Calculated properties

[r2SCAN meta-GGA] B20 PtAl(2 1 0) slab [No. 198]: work function = 4.6 eV
[r2SCAN meta-GGA] orthorhombic Bi₂O₂(BO₃) [No. 36]: volume = 13 Å³/atom
[r2SCAN meta-GGA] trigonal ditantalum nitride (Ta₂N) [No. 162], (101̄0) surface: surface energy = 3.0 J/m2
[r2SCAN meta-GGA] orthorhombic Zr₂Ga₃ [No. 43]: density = 7.25 g/cm³, energy above competing phases = -3 meV/atom, cohesive energy = 4.66 eV/atom, states at Fermi level = 0.46 per eV per atom
[Boltzmann equation in the hybrid HSE06] SrCuF4 [I4/mcm] (remark: without scattering by spins): ratio of the best direction's lattice thermal conductivity to the worst's at 300 K by the Boltzmann equation in HSE06 = 1.04, lattice thermal conductivity in its worst direction at 300 K by the Boltzmann equation in HSE06 = 3.49 W/(m K), mean lattice thermal conductivity in HSE06 at 300 K = 3.54 W/(m K)
[Boltzmann equation in r2SCAN] monoclinic Cu₂ZnGeTeSe₃ [No. 8] (remark: without scattering by electrons): ratio of the best direction's lattice thermal conductivity to the worst's at 300 K by the Boltzmann equation in r2SCAN = 1.14, lattice thermal conductivity in its worst direction at 300 K by the Boltzmann equation in r2SCAN = 5.84 W/(m K), mean lattice thermal conductivity at 300 K by the Boltzmann equation in r2SCAN = 6.31 W/(m K)
[TASK] 1T-platinum disulfide: theoretical excess of the least direct gap over the band gap in TASK = 0.21 eV
[r2SCAN meta-GGA] monoclinic AlTa₂O₆ [No. 14], temperature: 300: lattice thermal conductivity in r2SCAN at 300 K in the best direction = 8.93 W/(m K), mean lattice thermal conductivity with one isotope of each element at 300 K by the Boltzmann equation in r2SCAN = 8.70 W/(m K), share of the heat-carrying phonons' scattering that is by four-phonon collisions at 300 K by the Boltzmann equation in r2SCAN = 4.8 %, free path beyond which half of the heat is carried at 300 K by the Boltzmann equation in r2SCAN = 51.0 nm, lattice thermal conductivity along a at 300 K by the Boltzmann equation in r2SCAN = 8.51 W/(m K), lattice thermal conductivity along b at 300 K by the Boltzmann equation in r2SCAN = 8.93 W/(m K)
[rev-vdW-DF2] trigonal Sb₂S [No. 164]: volume = 27 Å³/atom
[HSE06 hybrid DFT] calcite-type AlBO3 [R-3c]: static permittivity = 8
[linear response in r2SCAN] Ti₂ZnN MAX phase, spin-orbit: if heavy: electron-phonon coupling λ = 0.458
[r2SCAN meta-GGA] rhombohedral LaBiO₃(112̄6) slab [No. 161]: surface energy = 0.7 J/m2